Calculations on hexafluoroacetylacetone (enol) adsorbed on clean W(110) surface (supercell area 1.13 nm², p<sub>gas</sub> = 10 Pa) with transition-state theory on r2SCAN+rVV10 yield a log10(θ) at adsorption-desorption equilibrium for the intact molecule, 250 °C, reactions ignored of 0.0.

With transition-state theory on HSE06-D3(BJ)//r2SCAN+rVV10, we obtain for MoCl5 adsorbed on a full inhibitor layer of CF3C2H4SH (bound by CF3C2H4SH + NH2* → C3H4SF3* + NH3; 3.4 per nm²), less one molecule per cell, on amorphous Si<sub>3</sub>N<sub>4</sub> film surface with NH<sub>2</sub> and NH site densities of 4.3 and 4.3 nm⁻², respectively (supercell area 1.16 nm², p<sub>gas</sub> = 10 Pa) (remark: not checked against measurements; one patch of a glass that a learned potential made; the reference layer relaxed to a lower form; the slab has a lower form; with estimated vibrations) a log10(θ) at adsorption-desorption equilibrium for the intact molecule, 400 °C, reactions ignored of -6.1.

With transition-state theory on ωB97M-V//r2SCAN+rVV10, we obtain for (cyclopentadienyl)tris(dimethylamido)hafnium adsorbed on a full inhibitor layer of butylphosphonic acid (bound by BuPO3H2 + OH* → PC4H10O3* + H2O; 3.4 per nm²), less one molecule per cell, on amorphous SiO<sub>2</sub> surface with an OH density of 4.1 nm⁻² (supercell area 1.45 nm², p<sub>gas</sub> = 10 Pa) (remark: not checked against measurements; one patch of a glass that a learned potential made; the slab has a lower form; with estimated vibrations) a log10(θ) at adsorption-desorption equilibrium for the intact molecule, 250 °C, reactions ignored of -4.5.

With transition-state theory on r2SCAN+rVV10, we obtain for Mo(CO)6 adsorbed on a full inhibitor layer of butyl(dimethylamino)dimethylsilane (bound by SiMe2(nBu)(NMe2) → SiC8H20N* + ½ H2; 2.0 per nm²) on clean Mo(110) surface (supercell area 1.54 nm², p<sub>gas</sub> = 10 Pa) (remark: not checked against measurements; with estimated vibrations) a log10(θ) at adsorption-desorption equilibrium for the intact molecule, 250 °C, reactions ignored of -8.3.

Calculations on trichloro(propyl)silane adsorbed on amorphous Al2O3 with 7.2 OH per nm² (1.11 nm² cell, gas at 10 Pa) with transition-state theory on ωB97M-V//r2SCAN+rVV10 (remark: not checked against measurements; includes a surface proton's move; one patch of a glass that a learned potential made; the slab has a lower form) yield a log10(θ) at adsorption-desorption equilibrium for the intact molecule, 250 °C, reactions ignored of -5.5.

Calculations on (cyclopentadienyl)tris(dimethylamido)hafnium adsorbed on a full inhibitor layer of pyridine (bound by pyridine → pyridine*; 2.5 per nm²) on bare Ru(0001) (1.57 nm² cell, gas at 10 Pa) with transition-state theory on rev-vdW-DF2//r2SCAN+rVV10 (remark: not checked against measurements; with estimated vibrations) yield a log10(θ) at adsorption-desorption equilibrium for the intact molecule, 250 °C, reactions ignored of -8.3.

With transition-state theory on HSE06-D3(BJ)//r2SCAN+rVV10, we obtain for HfI4 adsorbed on a full inhibitor layer of ethanol (bound by EtOH + OH* → C2H5O* + H2O; 5.9 per nm²), less one molecule per cell, on amorphous HfO<sub>2</sub> surface with an OH density of 6.7 nm⁻² (supercell area 1.19 nm², p<sub>gas</sub> = 10 Pa) (remark: not checked against measurements; one patch of a glass that a learned potential made; with estimated vibrations) a log10(θ) at adsorption-desorption equilibrium for the intact molecule, 250 °C, reactions ignored of -3.6.

With transition-state theory on r2SCAN+rVV10, we obtain for tricarbonyl(trimethylenemethane)ruthenium adsorbed on a full inhibitor layer of butylamine (bound by BuNH2 → C4H10N* + ½ H2; 5.6 per nm²), less one molecule per cell, on bare TiN(100) (1.78 nm² cell, gas at 10 Pa) (remark: not checked against measurements; its electronic state is in doubt; with estimated vibrations) a log10(θ) at adsorption-desorption equilibrium for the intact molecule, 250 °C, reactions ignored of -7.2.